Crystal	System	Method	Remark	Initial-state ΔBE(Zn 1s) vs. the Zn mean in the defect-free film [eV]	Initial-state zinc 1s core-electron binding energy minus that of the same atom without the defect [eV]
non-crystalline InGaZnO4 formed by cooling at 3 kelvin per picosecond	Zn atom (bonded to 4 O; 3.66 Å from the defect) at interstitial H (charge +1; as a hydroxyl; nearest metals Ga at 2.3 Å, Zn at 2.4 Å, Zn at 2.5 Å, Ga at 2.6 Å and Zn at 3.2 Å)	DFT-r2SCAN	not checked against measurements; a learned potential made the glass; without the cell's charged background, about 0.2 eV higher per unit of positive charge; with the core hole its sign may differ	-0.53	-0.02